{"compound": "aqueous [Au(SO4)2]³⁻", "system": "linear, singlet, ligand bound by 2 sulfuryl O; ligand, in any protonation state: sulfate", "method": "ωB97M-V/SMD//B3LYP-D4 with no outer waters", "Au charge in Knizia's intrinsic atomic orbital scheme [e]": 0.51, "mean q_IAO per SO4 ligand [e]": -1.75}